First-principles data

| Compound | Space group | Functional | Density of states within about 0.2 eV of the Fermi energy [states/eV per atom] | Mean magnitude of the group velocity on the Fermi surface [10⁵ m/s] |
|---|---|---|---|---|
| tetragonal WPtNi2 | I-4m2 | DFT (LDA) | 0.650 | 3.174 |